Computed values

Within r2SCAN on HSE06 geometries, Ti in an interstitial position (Ti_i) in zinc blende gallium monoarsenide [F-43m, cubic] (charge +2, spin 1, about C3v symmetry, nucleus: Ti with 4 Ga at 2.66 to 2.71 Å and 6 As at 2.79 to 2.87 Å, part of the defect and with the most spin) (remark: transition-metal guests' couplings missed their lab check; the orbital term is left out, and may be large; in a test radical the isotropic part was over 25% off the all-electron value) is found to have a dipolar hyperfine constant T for ⁴⁷Ti (A∥ = a_iso + 2T) of 3.21 MHz.
An O atom (neighbours Ga at 1.84 Å (which has 4 O), Ga at 1.97 Å (5 O), Zn at 2.03 Å (5 O), In at 2.64 Å (5 O); 2.25 Å from the defect) at an O vacancy (charge +2; the missing O was bonded to 1 In and 2 Ga; nearest metals Ga at 2.0 Å, In at 2.6 Å, Zn at 2.8 Å, Ga at 2.8 Å and Ga at 3.2 Å) in underdense amorphous InGaZnO4 of density 5.24 g/cm³ was studied in HSE06 on r2SCAN geometries (remark: such values missed their lab check; a learned potential made the glass; includes a lasting rearrangement of the glass), where its ¹⁷O quadrupolar coupling constant C_Q equals -3.53 MHz and its quadrupolar asymmetry equals 0.68.